formula & space group & method & result & expt. \\
\hline
CaAuF₇ & Imma & DFT (r2SCAN) & D_calc 3.90 g/cc; formation energy with respect to competing phases 12 meV atom⁻¹; E_coh 3.36 eV/atom & - \\
NbON & Pca2₁ & DFT (r2SCAN) & D_calc 6.49 g/cc; formation energy with respect to competing phases 48 meV atom⁻¹; E_coh 6.63 eV/atom & - \\
Rb₂CrCl₄ & I4/mmm & r²SCAN+U+rVV10 & D_calc 3.07 g/cc; formation energy with respect to competing phases 12 meV atom⁻¹; DOS at the Fermi level 0.11 per eV per atom & Rb2CrCl4 (phase not stated): density = 2.91 g/cm³ \\
CdGeO₃ & P2₁/c & DFT (r2SCAN) & D_calc 5.23 g/cc; formation energy with respect to competing phases 97 meV atom⁻¹; E_coh 4.24 eV/atom & CdGeO3 (diopside type, C2/c): density = 5.7 g/cm³ (direct density measurement) \\
Cu₄TiTe₄ & P4̄3m & DFT (r2SCAN) & D_calc 6.30 g/cc; formation energy with respect to competing phases 15 meV atom⁻¹; E_coh 3.60 eV/atom & - \\
Sr₂VO(AsO₄)₂ & Cc & r²SCAN+U & D_calc 4.74 g/cc; formation energy with respect to competing phases -15 meV atom⁻¹ & - \\
LiFe4Al8 & I4/mmm & DFT (r2SCAN) & D_calc 3.98 g/cc; formation energy with respect to competing phases 14 meV atom⁻¹; E_coh 4.00 eV/atom; DOS at the Fermi level 0.44 per eV per atom & - \\
Li₂Zn₃O₄ & P4̄m2 & DFT (r2SCAN) & D_calc 4.79 g/cc; formation energy with respect to competing phases 28 meV atom⁻¹; E_coh 3.84 eV/atom & - \\